DFT (r2SCAN) run on Pt3W (R-3m) finished: energy of formation = -0.14 eV/atom
DFT (r2SCAN) run on BaCe(O2)3 (Pm-3) finished: energy of formation = -2.16 eV/atom
DFT (r2SCAN) run on Zr6Tb6N11 (C2/m) finished: energy of formation = -1.87 eV/atom
r²SCAN+rVV10 run on Nb3HfSe2 (C2/m) finished: energy of formation = -0.76 eV/atom
DFT (PBEsol) run on Ta2ZnO6 (R3) finished: energy of formation = -2.55 eV/atom
r²SCAN+rVV10 run on B4AsP3 (I-42m) finished: energy of formation = -0.40 eV/atom
DFT (r2SCAN) run on Ti2RbO4 (P-1) finished: energy of formation = -2.99 eV/atom
DFT (r2SCAN) run on NaMnW2O8 (P-1) finished: energy of formation = -2.29 eV/atom
r²SCAN+rVV10 run on Zn7BiO3F13 (P2_1/m) finished: energy of formation = -2.32 eV/atom
r²SCAN+rVV10 run on InNa7Cl8 (P4/mmm) finished: energy of formation = -1.96 eV/atom
r²SCAN+rVV10 run on AlAg2NaF6 (P2_1/c) finished: energy of formation = -2.68 eV/atom
DFT (r2SCAN) run on NaAu3Hf2O6 (C2/m) finished: energy of formation = -2.12 eV/atom
DFT (r2SCAN) run on Cd10GdNaO8S4 (P1) finished: energy of formation = -1.24 eV/atom
DFT (r2SCAN) run on Y2La4O9 (C2/m) finished: energy of formation = -3.71 eV/atom
DFT (r2SCAN) run on Hf6Rb2C3O6 (P2_1/c) finished: energy of formation = -2.34 eV/atom
DFT (r2SCAN) run on PtPdRb2 (P2_1/m) finished: energy of formation = 0.04 eV/atom
DFT (r2SCAN) run on TiB2 (I41/amd) finished: energy of formation = -1.09 eV/atom; vs measured: TiB2 (hexagonal, P6/mmm): formation enthalpy = -324.1 kJ/mol
r²SCAN+rVV10 run on ZnLu2Se4 (P6_3mc) finished: energy of formation = -1.71 eV/atom
DFT (r2SCAN) run on Mg4V5O9 (P-31m) finished: energy of formation = -2.55 eV/atom
DFT (r2SCAN) run on Pd2Pt2Cu5Au11 (P4/mmm) finished: energy of formation = -0.06 eV/atom
r²SCAN+U+rVV10 run on VCu3O4 (I-42m) finished: energy of formation = -1.26 eV/atom
DFT (r2SCAN) run on RuCuGe2 (Pmn21) finished: energy of formation = -0.08 eV/atom
DFT (r2SCAN) run on Al2CuLa3O9 (P-3c1) finished: energy of formation = -3.13 eV/atom
DFT (r2SCAN) run on Nb2Ba5O10 (Cmc2_1) finished: energy of formation = -3.09 eV/atom
DFT (r2SCAN) run on ZrHf3O8 (P-1) finished: energy of formation = -3.82 eV/atom
r²SCAN+rVV10 run on La2AsP (R-3m) finished: energy of formation = -1.82 eV/atom
DFT (r2SCAN) run on Na2MgHfTe4 (P2/m) finished: energy of formation = -1.07 eV/atom
DFT (r2SCAN) run on PaTh6La2S10 (C2/m) finished: energy of formation = -2.10 eV/atom
r²SCAN+rVV10 run on Pd3BiTe3 (P3m1) finished: energy of formation = -0.33 eV/atom
DFT (r2SCAN) run on GaAg2LiF6 (P2_1/c) finished: energy of formation = -2.31 eV/atom
r²SCAN+rVV10 run on SnLa3O (Pm-3m) finished: energy of formation = -1.72 eV/atom
r²SCAN+rVV10 run on Bi3AuPd (P2_1/m) finished: energy of formation = -0.09 eV/atom